With the study of doping limits (r²SCAN, against HSE06's band edges), we obtain for PbCa15O16 (Im-3m, no. 229) a p-type doping limit above the VBM of 0.31 eV and a CBM energy minus n-type Fermi-level pinning energy of 2.10 eV.
Calculations on BiZn3Cs3P2 (Cmcm, no. 63) with the study of doping limits (r²SCAN, against HSE06's band edges) yield a p-type doping limit above the VBM of -0.40 eV and a CBM energy minus n-type Fermi-level pinning energy of -0.17 eV.
With the study of doping limits (r²SCAN+rVV10, against HSE06's band edges), we obtain for GaInTe2 (R3m, no. 160) a p-type doping limit above the VBM of -0.84 eV and a CBM energy minus n-type Fermi-level pinning energy of -0.27 eV.
Calculations on SnBaTeO6 (P312, no. 149) with the study of doping limits (r²SCAN, against HSE06's band edges) yield a p-type doping limit above the VBM of 1.90 eV.
Calculations on chalcopyrite MgSiAs2 (I-42d) with the study of doping limits (r²SCAN, against HSE06's band edges) yield a p-type doping limit above the VBM of 0.04 eV, a CBM energy minus n-type Fermi-level pinning energy of 0.07 eV and a minimum of the electron and hole doping limits of 0.04 eV.
Calculations on CdHg4TeS4 (I-4, no. 82) with the study of doping limits (r²SCAN+rVV10, against HSE06's band edges) yield a p-type doping limit above the VBM of 0.13 eV and a CBM energy minus n-type Fermi-level pinning energy of -0.71 eV.
Calculations on GeSi2 (I41/amd, no. 141) with the study of doping limits (r²SCAN, against HSE06's band edges) yield a p-type doping limit above the VBM of -1.46 eV and a CBM energy minus n-type Fermi-level pinning energy of -1.03 eV.
Calculations on GaZnBa2AsO3 (P21/c, no. 14) with the study of doping limits (r²SCAN, against HSE06's band edges) yield a p-type doping limit above the VBM of -0.72 eV and a CBM energy minus n-type Fermi-level pinning energy of 0.57 eV.
Calculations on BaCu2O4 (I41/a) with the study of doping limits (r²SCAN, against HSE06's band edges) yield a p-type doping limit above the VBM of 0.47 eV and a CBM energy minus n-type Fermi-level pinning energy of -0.79 eV.
With the study of doping limits (r²SCAN, against HSE06's band edges), we obtain for Sr3ONF (Imm2) a p-type doping limit above the VBM of 0.94 eV and a minimum of the electron and hole doping limits of 0.94 eV.
Calculations on beta-GaS with the study of doping limits (r²SCAN+rVV10, against HSE06's band edges) yield a p-type doping limit above the VBM of -0.50 eV, a CBM energy minus n-type Fermi-level pinning energy of -0.17 eV and a higher of the two doping limits, each measured into the gap from its band edge of -0.17 eV.
With the study of doping limits (r²SCAN, against HSE06's band edges), we obtain for Nb9O21(PO4) (C2) a p-type doping limit above the VBM of 1.64 eV.